Calculated properties

Formula & Symmetry & Case & Functional & Remark & Result \\
\hline
copper–tantalum neutral-atom pair in isolation & - & most stable electronic state found, E = 0 for the dissociated atoms & scalar-relativistic Hartree-Fock & not checked against measurements; lacks spin-orbit coupling, which matters here & interatomic potential at 1.6 Å 10.84 eV; interatomic potential at 1.8 Å 5.160 eV; interatomic potential at 2 Å 2.341 eV; interatomic potential at 2.2 Å 0.869 eV \\
a-HfO2 slab with 6.7 surface OH per nm² & - & reaction O-H* + Hf(NEtMe)4 → O-Hf(NEtMe)3* + HNEtMe (Hf(NEtMe)4 = tetrakis(ethylmethylamido)hafnium) at a full inhibitor layer of (dimethylamino)trimethylsilane (bound by SiMe3(NMe2) + H* → SiC3H9* + C2H7N; 2.5 per nm²), less one molecule per cell,, surface cell area 1.19 nm² & r2SCAN+rVV10 & not checked against measurements; one patch of a glass that a learned potential made & energy change of reaction from isolated reactants to adsorbed products -1.69 eV; reaction energy between isolated reactants and isolated products -1.97 eV \\
an O vacancy holding one H in amorphous In-Ga oxide (In:Ga = 1:1) & - & charge +1, with H bonded to Ga at 1.60 Å, In at 1.97 Å, and 2.50 Å from the nearest O & r²SCAN & a learned potential made the glass; this method's wavenumbers just missed their lab check & highest harmonic vibrational frequency of H 1746 cm^-1; q_Bader(H) -0.44 e \\
gaseous MoCl(OH)4 & - & - & ωB97M-V//PBE0-D3(BJ) & - & multiplicity (2S + 1) of the ground state 2 \\
Cu(111) (clean) vs. a-HfO2 (6.7 OH nm⁻²) & - & initial uptake of HfCl4 after the inhibitor butylphosphonic acid (100 Pa; a full layer wherever it stays), P_prec = 10 Pa & transition-state theory on r2SCAN+rVV10 (no better than guessing on published processes) & this method missed its lab check on sticking probabilities; first steps on ideal surfaces, not a film's selectivity; one patch of a glass that a learned potential made; the limits are for a further step that takes 1 s or no time; this approach missed its lab check on selectivity; uptake on Cu(111) is rough; uptake on HfO2 may be too high & log10 uptake-rate ratio, Cu(111) over HfO2, at 150 °C (lower bound) -15.8; log10 uptake-rate ratio, Cu(111) over HfO2, at 250 °C (lower bound) -16.0; log10 uptake-rate ratio, Cu(111) over HfO2, at 350 °C (lower bound) -16.1; upper bound on log10 of the uptake-rate ratio, Cu(111) to HfO2, at 150 °C -8.9; upper bound on log10 of the uptake-rate ratio, Cu(111) to HfO2, at 250 °C -7.9; upper bound on log10 of the uptake-rate ratio, Cu(111) to HfO2, at 350 °C -7.2 \\
the gas-phase reaction Al(OH)3 → Al(OH)2 + OH & - & - & a collision-limit estimate on PBE0-D3(BJ) & not checked against measurements & log10 of the upper limit to the high-pressure-limit rate constant (s⁻¹) at 200 °C -38.3; log10 of the upper limit to the high-pressure-limit rate constant (s⁻¹) at 300 °C -28.5; log10 of the upper limit to the high-pressure-limit rate constant (s⁻¹) at 400 °C -21.6 \\
(2×2)-O_hcp/Ru(0001) at θ_O = 0.25 & - & F atom (bonded to 3 Ru of the surface) of reacted SF4 (split into F3S (on Ru) and F (on Ru)), surface coverage 0.99 nm⁻² & PBEsol ΔSCF on r2SCAN+rVV10 geometries & not checked against measurements; other products may be lower & shift in fluorine 1s binding energy, referred to the vacuum level by adding the adsorbate-free surface's work function, from the average for nonequivalent S-bonded F atoms in SF4 vapor -5.42 eV \\
gaseous Rh(SiH3)(CO)3 & - & name: tricarbonyl(silyl)rhodium & ωB97M-V without VV10//ωB97X-D3(BJ) & - & total dipole moment 1.72 D \\
one Cs atom on unsupported monolayer h-BN with a hole formed by removing one N and its three neighbours, its 6 rim atoms replaced with O & - & - & r2SCAN+rVV10 & this method missed its lab check & E_ads at the most favorable site, referenced to the isolated atom, positive for binding 0.93 eV; transition-state energy relative to the isolated atom, for passage through the sheet 0.79 eV; lowest-energy-site energy with respect to bulk cesium -0.15 eV; E_TS for penetration vs. bulk Cs 1.57 eV; ΔE_min (ref. adatom on pristine sheet) -0.65 eV; saddle-point energy for permeation through the sheet, relative to an adatom on the pristine sheet 1.07 eV \\
[GeCl4(OH)(H2O)]⁻(aq) & - & octahedral, S = 0 & ωB97M-V/SMD//B3LYP-D4 with 12 explicit outer waters & - & total IAO charge on the outer water molecules -0.04 e \\
tetragonal (P42/nmc) HfO2 with Ti on 12.5% of the cation sites & - & clamped to the polar phase's (001) plane at 0% biaxial strain, in its own lowest orientation, one quasi-random Hf28Ti4O64 cell & LDA & not checked against measurements; the tetragonal cell is distorted, and is tetragonal only on average & pseudocubic lattice parameter, shortest axis 4.937 angstrom; intermediate edge length of the pseudocubic cell 5.011 angstrom; longest pseudocubic lattice constant 5.156 angstrom \\
gas-phase dissociative ionization e⁻ + Ta(NtBu)Br3 → TaBr3 + NtBu⁺ (rearranged) + 2 e⁻ & - & - & r2SCAN-D4//ωB97X-D3(BJ) & not checked against measurements; a ground state's spin is unsure & reaction threshold energy from thermochemistry at 0 K 12.17 eV \\
IrAl(110) slab with Al/Ir termination and a NH adsorbate layer & - & supercell area of 1.02 nm² & rev-vdW-DF2 & the surface itself rearranges & surface work function at 9.8 adsorbates/nm² 3.05 eV; average Bader charge per adsorbate at a coverage of 9.8 nm⁻² -1.23 e; surface work function at 11.7 adsorbates/nm² 2.96 eV; average Bader charge per adsorbate at a coverage of 11.7 nm⁻² -1.18 e; surface work function at 12.7 adsorbates/nm² 3.23 eV; average Bader charge per adsorbate at a coverage of 12.7 nm⁻² -1.18 e \\
the gas-phase reaction ZnMe(OtBu) → Zn(OtBu) + Me & - & - & a collision-limit estimate on PBE0-D3(BJ) & not checked against measurements & log10 of the upper limit to the high-pressure-limit rate constant (s⁻¹) at 200 °C -16.0; log10 of the upper limit to the high-pressure-limit rate constant (s⁻¹) at 300 °C -10.1; log10 of the upper limit to the high-pressure-limit rate constant (s⁻¹) at 400 °C -6.0 \\
V on Mo (substitutional) in a freestanding 2H-MoTe2 monolayer & - & - & HSE06 & - & q at E_F = E_VBM + E_g/2 -1 e; most positive thermodynamically stable charge 0.00 e; lowest thermodynamically stable charge state -1 e \\
Co at the Pd site of monolayer PdSe2 in the pentagonal phase (free-standing) & - & - & rev-vdW-DF2 & - & q at E_F = E_VBM + E_g/2 0.00 e \\
bare TiN(100) against amorphous SiO2 terminated by 4.1 OH per nm² & - & initial uptake of tricarbonyl(trimethylenemethane)ruthenium after the inhibitor 1,2,4-triazole (100 Pa; a layer with a one-molecule gap in each cell wherever it stays), P_prec = 10 Pa & transition-state theory on r2SCAN+rVV10 (no better than guessing on published processes) & this method missed its lab check on sticking probabilities; first steps on ideal surfaces, not a film's selectivity; one patch of a glass that a learned potential made; the limits are for a further step that takes 1 s or no time; the reference surface relaxed to a lower form; the slab has a lower form; this approach missed its lab check on selectivity; uptake on TiN(100) may be too low & lower limit of log10(uptake rate on TiN(100) / uptake rate on SiO2) at 250 °C -6.7; lower limit of log10(uptake rate on TiN(100) / uptake rate on SiO2) at 350 °C -5.7; upper-bound log10 uptake-rate ratio TiN(100)/SiO2 at 250 °C -5.2; upper-bound log10 uptake-rate ratio TiN(100)/SiO2 at 350 °C -2.4 \\
CNH2(a) → CNH(a) + H(a) on the Si-terminated (10-12) face of NbSi2 & - & - & rev-vdW-DF2 & not checked against measurements; the surface itself rearranges & reaction energy relative to isolated adsorbed species, without coadsorbate interactions -0.47 eV \\
trigonal LN & - & point defect P_O & r2SCAN with HSE06 band edges & a further charge may be stable; this method missed its lab check & highest stable defect charge state 5 e; lowest stable defect charge state -1 e \\
AlN(0001), with NH2 on three in four of the top Al atoms and NH3 on the rest & - & reaction NH2* + butanal → N=C4H8* + H2O, 1.00 nm² cell, gas at 10 Pa & transition-state theory on rev-vdW-DF2//r2SCAN+rVV10 & this method missed its lab check on sticking probabilities; a higher saddle may lie on the way; a lower path may exist; a lower, reacted state exists; other bonds change too; the polar slab has an unscreened field; with estimated vibrations & activation energy for reaction out of the adsorbed state from the Arrhenius equation at 250 °C 1.94 eV; log10[k(250 °C)/s⁻¹] for the adsorbed precursor state reacting -8.0; log10 k_r (reverse reaction, k_r in s⁻¹) at 250 °C -2.7; log10 of the probability of reaction per gas-surface collision at 250 °C -21.4 \\
an O vacancy holding two H in amorphous In-Zn oxide (In:Zn = 5:1) & - & - & r²SCAN & a learned potential made the glass; not checked against measurements; the RPA puts such levels lower in energy & standard deviation of the (+2/0) charge transition level over sites 0.19 eV; SD of the (+2/0) CTL over sites, with any downhill hop taken in both charge states 0.19 eV \\
SiMe2(NMe2)2 adsorbed on TiN(111), with a full layer of O in the places of the next N & - & intact molecule, surface coverage 1.08 nm^-2 & vdW-DF2 & not checked against measurements; an idealized termination; a bond of the surface opens & adsorption energy (negative if bound) -1.84 eV \\
zinc-blende aluminium arsenide & F-43m, No. 216 & point defect La_Al, charge-neutral & r2SCAN + T-matrix and Boltzmann transport & this method missed its lab check & 300 K lattice thermal conductivity at a defect density of 1E17 cm-3 99.6 W/(m·K); 300 K lattice thermal conductivity at a defect density of 1E18 cm-3 93.9 W/(m·K); phonon thermal conductivity at 300 K and a defect density of 1 × 10¹⁹ cm⁻³ 68.2 W/(m·K); κ_L at 300 K with 1 × 10²⁰ defects/cm³ 25.9 W/(m·K); lattice part of the thermal conductivity at 300 K with 1 × 10²¹ defects per cm³ 6.97 W/(m·K) \\
O dangling bond with two Hf back bonds close to the interface of amorphous HfO2 on monolayer WSe2 & - & 1.0 Å deep in a-HfO2, measured from interface 2 & HSE06+D3(BJ) & one site in one model; shallow levels aren't counted; a metastable neutral radical may be missing & stable charge state across the band gap of monolayer WSe2 -1 e \\
the Σ11 (441)/(-2-25)[1-10] asymmetric tilt grain boundary in bcc Mo & - & - & r²SCAN & - & minimum Mo-Mo internuclear distance 2.41 angstrom \\
hydroxylated ZrO2(-111) in the monoclinic phase, with 4.5 bridging OH/nm² & - & full inhibitor layer of 3-hexyne (bound by hexyne + H* → C6H11*), 3.0 molecules per nm² in a 1.33 nm² surface cell & r2SCAN+rVV10 & sensitive to the site; this layer may not form & largest pinhole diameter after desorption of the least strongly bound molecule 4.0 angstrom; fraction of surface area covered by the molecules' vdW spheres 0.93; diameter of the widest gap between adsorbed molecules 1.7 angstrom; mean vertical distance from the surface to the molecules' topmost atoms 4.1 angstrom \\
the gas-phase dissociative electron attachment e⁻ + Ni(CO)3(N2) → Ni(CO)2(N2)⁻ + CO & - & - & B2GP-PLYP-D3(BJ)//ωB97X-D3(BJ) & not checked against measurements; the double hybrid and the other functionals disagree; spin-contaminated & reaction threshold energy from thermochemistry at 0 K 2.00 eV \\
amorphous In-Zn mixed oxide with a molar In-to-Zn ratio of 2:1 & - & In atom (bonded to 5 O; to 6 O without the defect; 2.07 Å from the defect) at an O vacancy (charge +2; the missing O was bonded to 4 In; nearest metals In at 2.0 Å, In at 2.1 Å, In at 2.3 Å, In at 2.6 Å and In at 3.4 Å) & LAK on r2SCAN geometries & such values missed their lab check, which had only other elements; a learned potential made the glass & ¹¹⁵In quadrupolar coupling constant C_Q -309 MHz \\
Si dangling-bond centre with three Si neighbours near the interface of SiO2 and Si0.75Ge0.25(001) strained to Si & - & 0.8 Å into the Si0.75Ge0.25 from interface 2, total charge 0, reaction: Si-H + H′2 → Si-H′ + HH′ & HSE06 & one path at one site in one model; this method missed its lab check & ΔE_IS relative to a lone neutral passivated DB and H2 gas 0.32 eV; energy of the activated complex (ref. charge-neutral passivated site alone and free H2) 2.78 eV; E_FS relative to isolated neutral passivated site + H2(g) 0.32 eV \\
flat (211) face of RuAl in the CsCl structure, with no adatoms or overlayer & - & 1×1 lateral periodicity & r2SCAN + Boltzmann transport & this method missed its lab check on pure metals & diffusivity of surface scattering, 1 - p (0 if perfectly specular) 0.778; direction-averaged (ρ − ρ_bulk)·d per surface of a thick film 8.53 μΩ cm nm; thickness-normalised excess resistivity Δρ·d for one surface of a thick film, current in the [01-1] direction 7.56 μΩ cm nm; thickness-normalised excess resistivity Δρ·d for one surface of a thick film, current in the [1-1-1] direction 9.49 μΩ cm nm; degree of diffuse electron scattering 1 - p without relaxation (0 when purely specular) 0.804; thickness-normalized surface resistivity contribution, Δρ·t per surface, thick film, hypothetical perfectly diffuse surface 10.96 μΩ cm nm \\
zinc-blende gallium(III) arsenide & - & point defect O_As, charge state 0, 1 unpaired spin, O displaced from the lattice site & HSE06 (partly with r2SCAN force constants) + T-matrix and Boltzmann transport & the same calculation in r2SCAN missed its lab check; leaves out scattering by the defect's spin or reorientation & critical defect concentration for a 10% drop in κ_L at 300 K 5.5e+18 cm^-3; critical defect concentration for a 50% drop in κ_L at 300 K 8.8e+19 cm^-3 \\
an O vacancy with added 2 H near the interface of amorphous HfO2 on amorphous In2O3 & - & 2.4 Å into the amorphous In2O3 from interface 1 & r²SCAN & one site in one model; a lower structure may be missing; the passivant doesn't stay bonded at the defect; a nearby site is lower; a lower state of another sort isn't counted; not checked against measurements & total detachment energy of 2 H to free atoms, Fermi level at the valence band edge of amorphous In2O3 8.07 eV; binding energy of 2 H relative to free atoms (positive = bound), with the Fermi level at midgap of amorphous In2O3 6.94 eV; binding energy against dissociation into 2 free H atoms (positive = bound), at E_F = E_C of amorphous In2O3 5.82 eV \\